{"compound": "Li₂GeMoN₄", "space_group": "I4̄", "system": "(001) biaxial strain, ε = +1%", "method": "DFT-HSE06", "lowest zone-center optical phonon frequency (negative if imaginary) [cm-1]": 249.9}
{"compound": "Zr₂Ga intermetallic", "space_group": "I4/mcm", "method": "DFT-r2SCAN", "remark": "without LO-TO splitting", "highest optical phonon frequency at Γ [cm-1]": 229}
{"compound": "Ti₄Cr₄CN₃", "space_group": "I4mm", "method": "DFT-PBEsol", "N(E) within ~0.4 eV of EF [states/eV per atom]": 0.521, "Voigt–Reuss–Hill shear modulus [GPa]": 165.4, "VRH-averaged elastic modulus E [GPa]": 412.3, "highest zone-center phonon frequency of the computed cell [cm-1]": 676.2, "mixing energy relative to TiCrN and TiCrC in the P4/nmm structure [meV atom⁻¹]": -3.376, "polycrystalline Poisson's ratio ν (Hill average)": 0.246}
{"compound": "1T-VSe₂", "space_group": "P3̄m1", "system": "+1.5% [11̄00]/[112̄0] shear strain", "method": "DFT (LDA)", "net magnetization [μB per atom]": 0.05}